Simulation summary

formula, symmetry, case, theory, result
Be3Cu2Pd, "P-3m1, trigonal", -, r2SCAN+rVV10, magnetic moment 0.00 Bohr magnetons per atom
Mn4Fe(OH)10F9·2H2O, "P1, triclinic", -, r2SCAN+rVV10, bulk modulus B_0 42 GPa
Ba4Pd3Rh, "P-3m1, trigonal", (10-11) facet, DFT (r2SCAN), surface energy per unit area 0.63 J/m^2
AlMn10N20Si9, "I-4, tetragonal", neutral nitrogen vacancy defect, DFT (r2SCAN), net moment change per monovacancy (ΔM_vac) 0.15 μ_B
MnSi5Th3, "P6/mmm, hexagonal", "neutral manganese vacancy defect, manganese chemical potential at its upper limit", DFT (r2SCAN), defect formation enthalpy ΔH_f 0.74 eV
BaSb2P, C2/m, -, r2SCAN+rVV10, bulk modulus B_0 36 GPa
N5Na2Y2Zr2, "P-3m1, trigonal", -, r2SCAN+rVV10, formation enthalpy -1.61 eV atom⁻¹
BiF7OTe, "P-1, triclinic", -, HSEsol, formation enthalpy -2.07 eV atom⁻¹
Au2PdRb2, "Cmce, orthorhombic", (041) facet, r2SCAN+rVV10, surface energy per unit area 0.49 J/m^2
Cu3Au-type Au3Li, -, -, DFT (r2SCAN), crystal density 15.23 g/cc; energy above the convex hull of competing phases -25 meV per atom; cohesive energy 3.33 eV atom⁻¹; electronic density of states at the Fermi level N(E_F) 0.29 per eV per atom
Cl4GaI5Sn3, "P-3, trigonal", (0001) facet, r2SCAN+rVV10, ionization energy (IE) calculated with a semilocal XC functional 7.45 eV; E_vac − E_CBM (semilocal DFT) 5.18 eV
NiSnF4, P-1, -, r2SCAN+U, formation enthalpy -2.34 eV atom⁻¹